First-principles data

At the r²SCAN+rVV10 level, H2O adsorbed on bare Si0.5Ge0.5(100), with buckled dimers (p(2×2)) (coverage 0.82 per nm², intact) (remark: one random arrangement of the alloy) shows a min. d(O–Si), adsorbate O to surface Si of 1.97 angstrom and a largest Δd(O-H) on adsorption of 0.025 angstrom.